First-principles data

compound & space group & case & method & remark & conduction band minimum below the vacuum level [eV] \\
\hline
monoclinic VSn$_{2}$S$_{5}$Se & Cm, no. 8 & two-dimensional structure, 1L & r2SCAN+D3(BJ) & doubtful & 6.2 \\
monoclinic Tl$_{5}$InS$_{4}$ & C2/m, no. 12 & two-dimensional structure, 2-layer & HLE17 & - & 4.2 \\
(010)-oriented orthorhombic In$_{2}$PSb surface & Ima2, no. 46 & 11.0 Å thick film & r2SCAN & - & 4.0 \\
hexagonal AsSeCl & P6$_{3}$mc, no. 186 & two-dimensional structure, 2-layer & mTASK & doubtful & 6.1 \\
(110)-oriented monoclinic Cs$_{5}$F$_{4}$Cl surface & C2/m, no. 12 & 8.1 Å thick film & EV93 & - & 1.2 \\
monoclinic Sn$_{3}$Ge$_{2}$S$_{5}$Se$_{5}$ & Cm, no. 8 & two-dimensional structure, 2-layer & HSE06+D3(BJ) & doubtful & 5.2 \\
(100)-oriented orthorhombic KLiCu$_{2}$Cl$_{4}$ surface & I222, no. 23 & 12.7 Å thick film & HISS & - & 2.4 \\
Fr2SnI4 & - & (100) film, about 12 Å thick (on the ordered crystal's own axes), with Cl for the outermost I & PBEsol & - & 3.1 \\
(11$\bar{2}$0)-oriented trigonal Cd$_{2}$HgSSe$_{2}$ surface & P3m1, no. 156 & 8.5 Å thick film & HSE06 & - & 4.2 \\
(110)-oriented cubic Fr$_{2}$NaAsBr$_{6}$ surface & Fm$\bar{3}$m, no. 225 & 15.6 Å thick film & HSE06 & - & 3.2 \\
CaZnP & C2/m & (110) surface, 3.7 Å film & AM05 & - & 2.8 \\
(11$\bar{2}$0)-oriented hexagonal CsRbY$_{2}$Se$_{4}$ surface & P$\bar{6}$m2, no. 187 & 6.3 Å thick film & mBEEF & - & 2.2 \\
SrSn2Te3 & C2/m & (010) surface, 13.7 Å film & r2SCAN & - & 4.7 \\
Pb3ZnSTe3 & Amm2 & (110) surface, 10.3 Å film & HSE06 & - & 3.5 \\
monoclinic PdSnS$_{4}$ & P2/m, no. 10 & two-dimensional structure, 1L & LDA & - & 5.6 \\
(110)-oriented cubic Ba$_{2}$CaSeO$_{6}$ surface & Fm$\bar{3}$m, no. 225 & 11.5 Å thick film & MVS & - & 2.3 \\
Cd2STe & Pmn21 & (100) surface, 10.9 Å film & HSE06 & - & 3.8 \\
(010)-oriented orthorhombic ZnGaNO surface & Pmc2$_{1}$, no. 26 & 16.7 Å thick film & PBEsol & - & 4.8 \\
(001)-oriented tetragonal Ba$_{2}$HfS$_{2}$Se$_{2}$ surface & I4/mmm, no. 139 & 16.2 Å thick film & r2SCAN+rVV10 & - & 3.9 \\
(11$\bar{2}$0)-oriented rhombohedral MgHg$_{3}$SeTe$_{3}$ surface & R3m, no. 160 & 9.1 Å thick film & r2SCAN+D4 & - & 4.2 \\
(001)-oriented orthorhombic SrPb$_{2}$F$_{6}$ surface & Immm, no. 71 & 18.6 Å thick film & LDA & - & 2.6 \\
(11$\bar{2}$0)-oriented trigonal In$_{2}$AlNAs$_{2}$ surface & P3m1, no. 156 & 7.9 Å thick film & r2SCAN+D3(BJ)-ATM & - & 4.4 \\
Ca$_{2}$SF$_{2}$ & - & (11$\bar{2}$0) thin film, around 10 Å in thickness, indices relative to the ordered structure's axes, outermost Ca exchanged for Sr & r2SCAN & - & 0.9 \\
MgVI4 & - & neutral I vacancy (next to 1 Mg and 2 V) in a sheet, 36-atom cell & r2SCAN & - & 3.3 \\
(11$\bar{2}$0)-oriented trigonal CaPdSeO$_{6}$ surface & P312, no. 149 & 5.0 Å thick film & HSE06 & - & 5.4 \\
AuBiO$_{2}$ & - & (001) thin film, around 12 Å in thickness, indices relative to the ordered structure's axes, outermost Bi exchanged for Sb & PBEsol+D3(BJ) & - & 3.7 \\
W$_{2}$Se$_{3}$Te & - & $\mathrm{S_{Se}}$ center (site 1 of 3) in a sheet, with 5.56% sulfur & HSE03 & doubtful: differences from other cells or methods may come from unequal k-meshes, smearings or other settings & 5.1 \\
LaBiO3 & R-3 & (0001) surface, 9.9 Å film & MS0 & - & 0.6 \\
(100)-oriented orthorhombic BaAu$_{2}$P$_{4}$ surface & Fddd, no. 70 & 4.9 Å thick film & HSE06 & - & 3.3 \\
(010)-oriented monoclinic In$_{4}$PAs$_{3}$ surface & Cm, no. 8 & 4.3 Å thick film & LDA & - & 3.7 \\
InGaP2 & Pmc21 & (110) surface, 10.3 Å film & HSE12s & - & 3.6 \\
(010)-oriented orthorhombic Ba$_{3}$SiI$_{2}$ surface & Fddd, no. 70 & 6.9 Å thick film & PBEsol & - & 2.2 \\